Computed values

Mo (Im-3m), (001) surface, 9.4 Å film | r²SCAN+rVV10 | E_vac − E_F 3.90 eV [measured: work function = 4.5 eV (single crystal, (001) face, thermionic emission)]
orthorhombic Ni₂GeSi (Pmc2₁, No. 26), (0 1 0)-oriented surface, slab thickness = 11.5 Å | PBE | E_vac − E_F 4.37 eV
rhombohedral CdAl intermetallic (R3̄m, No. 166), (101̄0)-oriented surface, slab thickness = 3.4 Å | PBEsol | E_vac − E_F 4.28 eV
delta-hafnium nitride, (1 1 0)-oriented surface, slab thickness = 9.6 Å | PBE | E_vac − E_F 3.62 eV [measured: HfN (Fm-3m): work function = 3.7 eV]